V2WP3 (space group P-62c, #190) / DFT (PBEsol) / formation energy -0.80 eV per atom
PbCaRu2O6 (space group I-42m) / SCAN (remark: doubtful: it includes the strain energy of another functional's geometry) / formation energy -1.58 eV per atom
NbAl5 (space group P6322, #182) / DFT (PBE) / formation energy -0.21 eV per atom
RuMoGe2Si2 (space group Amm2) / DFT (r2SCAN) (remark: doubtful: it includes the strain energy of another functional's geometry) / formation energy -0.11 eV per atom
Rb3PdMnO4 (space group Cmcm, #63) / PBE+U / formation energy -1.57 eV per atom
LiLuCrO4 (space group P4/nmm, #129) / PBE+U / formation energy -2.68 eV per atom
Co4IrSi10 (space group C2/m, #12) / RPBE (remark: doubtful: it includes the strain energy of another functional's geometry) / formation energy -0.43 eV per atom
Nd2Cr2GeS8 (space group Cmc21) / DFT (PBE) / formation energy -1.32 eV per atom
Sr2HfTiO6 (space group Pmm2, #25) / DFT (PBEsol) / formation energy -3.36 eV per atom
HfZr2TiO8 (space group P-42m, #111) / DFT (PBE) / formation energy -3.35 eV per atom
TaIr2Ag (space group Fm-3m) / RPBE / formation energy -0.16 eV per atom
ZrSi5C6 (space group P3m1, #156) / DFT (PBE) (remark: doubtful: it includes the strain energy of another functional's geometry) / formation energy -0.15 eV per atom
anatase HfO2 (space group I41/amd) / DFT (LDA) (remark: doubtful: it includes the strain energy of another functional's geometry) / formation energy -3.82 eV per atom; vs expt.: HfO2 (monoclinic, P21/c): formation enthalpy -3.845 eV/atom (298 K)
NbSF2 (space group P4/mmm, #123) / DFT (PBEsol) / formation energy -2.06 eV per atom
CoNi3Si8 (space group P4/mmm, #123) / DFT (r2SCAN) (remark: doubtful: it includes the strain energy of another functional's geometry) / formation energy -0.38 eV per atom
Ta4Ge3C (space group P-43m) / DFT (PBE) / formation energy 0.68 eV per atom
SnGeTiSiO8 (space group Imm2, #44) / DFT (PBE) (remark: doubtful: it includes the strain energy of another functional's geometry) / formation energy -2.04 eV per atom
SbScSeTe2 (space group R3m, #160) / PBE+D3(BJ) / formation energy -0.77 eV per atom
NbV2MoO6 (space group R3, #146) / DFT (PBEsol) (remark: doubtful) / formation energy -2.21 eV per atom
HfZr2SnSe8 (space group I-4, #82) / DFT (PBEsol) / formation energy -0.94 eV per atom
ZnPbCl6 (space group R-3, #148) / MACE-MPA-0 (machine-learned potential) / formation energy -0.85 eV per atom
lanthanum monosilicide (space group Cmcm, #63) / DFT (r2SCAN) / formation energy -0.80 eV per atom; vs expt.: LaSi (Pnma): formation enthalpy -130 kJ/mol, or -0.65 eV/atom (298 K)
LiAlSbNbO6 (space group Pm, #6) / DFT (PBE) (remark: doubtful: it includes the strain energy of another functional's geometry) / formation energy -2.25 eV per atom
ReMoS4 (space group P-6m2, #187) / rev-vdW-DF2 / formation energy -0.78 eV per atom